Computed values

compound & symmetry & system & functional & remark & result \\
\hline
H⁻ production by DEA to gas-phase RhH$_2$F with RhHF as the neutral fragment & - & - & PBE0-D3(BJ)//ωB97X-D3(BJ) & not checked against measurements; a species has a lower, rearranged form & E$_{th}$ (thermochemical, 0 K) 2.06 eV \\
Ru_2 on monolayer h-BN & - & lowest form found, unreacted with the surface & PBEsol & the same calculation in r2SCAN+rVV10 missed its lab check & average adatom–adatom binding energy per atom of the cluster, isolated-adatom reference (positive = attractive) 1.23 eV; energy to remove one atom from the cluster as an isolated adatom 2.45 eV; excess energy per atom relative to the bulk metal 4.92 eV; E$_{bind}$ per atom, free-atom reference (positive = stable) 2.84 eV \\
N on O's site in amorphous In-Ga-Zn oxide (In:Ga:Zn = 10:1:1) & - & at an O site originally bonded to Zn at 1.97 Å, In at 2.13 Å, Ga at 2.15 Å, In at 2.21 Å, Fermi level at the conduction band minimum, against ½N2 and ½O2 & DD-PBE0 & a learned potential made the glass; not checked against measurements, and a related check on crystals missed; one site in one model & ΔE$_f$ (charge +1) 5.35 eV; ΔE$_f$ (charge -1) 4.24 eV \\
the gas-phase dissociative ionization e⁻ + ZrCp2Me → ZrCpMe + Cp⁺ + 2 e⁻ & - & - & ωB97M-V//ωB97X-D3(BJ) & not checked against measurements & E$_{th}$ (thermochemical, 0 K) 13.09 eV \\
CCCC* + C2* formation from open-chain C6* on the Ir(111) slab & - & chain-C6: a chain of bare carbon atoms & RPBE//rev-vdW-DF2 & not checked against measurements & reaction energy for separately adsorbed reactants and products 0.94 eV \\
Sn(NMe2)4 adsorbed on Ru(0001), with a quarter layer of O in hcp hollows (2×2) & - & coverage 0.99 per nm², intact & r2SCAN+rVV10 & at best metastable, as a reacted form is lower in r2SCAN+rVV10; a bond of the surface opens & net Bader charge of the adsorbate -0.08 e; change in surface work function due to the adsorbate -0.98 eV \\
polar orthorhombic (Pca21) Hf0.5Zr0.5O2 with Sn on 18.8% of the cation sites & - & stress-free, one quasi-random Hf13Zr13Sn6O64 cell & HSE06 & not checked against measurements & calculated bandgap energy (counting any defect levels) 5.36 eV \\
α-cristobalite SiO$_2$(101) slab with single (Q3) silanols at a coverage of 4.9 nm⁻² & - & surface O atom (bonded to Si, and to Hf of the adsorbate; 0.3 Å below the adsorbate-free surface's top heavy atom) beside the adsorbed product of the step Hf-O-H* + Sn(NMe2)4 → Hf-O-Sn(NMe2)3* + HNMe2 (earlier: HfCl4 binds at O-H and loses Cl as HCl, then H2O replaces the grafted group's Cl with OH, releasing HCl (three times)), coverage 0.61 per nm² & r2SCAN ΔSCF on r2SCAN+rVV10 geometries & its lab check passed, but had no case like this; the product may have lower forms & O 1s core ionization energy (relative to the vacuum level of the surface with no adsorbate, calibrated using one experimental peak) 536.73 eV; O 1s binding energy shift relative to the substrate peak -1.24 eV; O 1s initial-state shift vs. the substrate line -0.64 eV; final-state (screening) contribution to the O 1s binding energy shift from the substrate line -0.60 eV \\
layered hexagonal (held flat) AlN with Ca on 8.33% of the cation sites and Si on 8.33% of the cation sites & - & stress-free, one quasi-random Al40Ca4Si4N48 cell & r2SCAN+rVV10 & not checked against measurements & unit-cell parameter a 3.340 Å; cell parameter c 4.181 Å \\
B19 MoRh & - & - & PBEsol & not checked against measurements; the lattice has imaginary phonons at 295 K in one or more functionals & λ$_{ep}$ 0.498; λ$_{tr}$ (∥ a) 0.504; b-axis transport EPC constant 0.538; transport electron-phonon coupling constant λ$_{tr}$ along c 0.428; ω$_{log}$ 20.5 meV \\
low-density a-InGaZnO$_4$ (ρ = 4.75 g/cm³) & - & In atom (bonded to 5 O; 3.48 Å from the defect) at interstitial H (charge -1; as H on metal; nearest metals In at 1.8 Å, Ga at 2.7 Å, Zn at 2.8 Å, Ga at 3.1 Å and In at 3.3 Å) & LAK on r2SCAN geometries & such values missed their lab check, which had only other elements; a learned potential made the glass; usually not the lowest form at this charge & ¹¹⁵In nuclear quadrupole coupling constant (C_Q) 248 MHz \\
bromine replacing one host atom in the outermost plane of the molybdenum (110) surface & - & Br relaxes off the site & r2SCAN+rVV10 on rescaled rev-vdW-DF2 geometries & the same calculation in rev-vdW-DF2 missed its lab check on pure metals & Br_Mo defect formation energy with chemical potentials fixed by gas-phase HBr minus ½ H$_2$ for Br and the elemental solid for Mo -1.37 eV; segregation energy relative to the equivalent site 4.4 Å below the surface (negative if this site is favored) -5.25 eV \\
wurtzite AlN (11-20) slab model (space group P63mc, 10 cation layers, no substrate) & - & with 3 H2O taken up on each face per 27 Å² cell & one-shot HSE06 on r2SCAN+rVV10 orbitals and geometries & not checked against measurements; sensitive to the arrangement of H & ΔIP vs. bare film (bulk VBM reference, mean of both surfaces) -0.01 eV \\
freestanding (010)-oriented antipolar Pbca ZrO$_2$ thin film with a thickness of 4 cation layers & - & indexed on a 10.1 × 5.3 × 5.1 Å cell, bare & r2SCAN+rVV10 & not checked against measurements; the k-mesh can miss a band edge & mean ionization potential (IP) of the top and bottom surfaces 8.16 eV; electron affinity referenced to the mean vacuum level of the two surfaces 4.47 eV; calculated bandgap energy (counting any surface states) 3.69 eV \\
HfPtAl & P-62m, no. 189 & r2SCAN structure & r2SCAN & - & areal ballistic conductance for transport normal to the (0001) plane 0.658 ×10¹⁵ S/m²; areal ballistic conductance for transport normal to the (10-10) plane 0.326 ×10¹⁵ S/m²; areal ballistic conductance for transport normal to the (11-20) plane 0.319 ×10¹⁵ S/m²; areal ballistic conductance for transport normal to the (10-11) plane 0.595 ×10¹⁵ S/m² \\
Al(C$_2$H$_5$)$_2$F(ads) → Al(C$_2$H$_5$)$_2$(ads) + F(ads) on RhAl(110) with mixed Al/Rh termination & - & - & harmonic transition-state theory on r2SCAN+rVV10//rev-vdW-DF2 & the same calculation in rev-vdW-DF2 missed its lab check on barriers & log10 of the forward rate constant in s⁻¹ at 200 °C 2.9; log10 of the forward rate constant in s⁻¹ at 300 °C 4.9; log10 of the forward rate constant in s⁻¹ at 400 °C 6.3; lg(k$_{rev}$/s⁻¹) at 300 °C, site-normalised, unit coverages 11.1; log10 of the reactive sticking coefficient at 300 °C 0.0 \\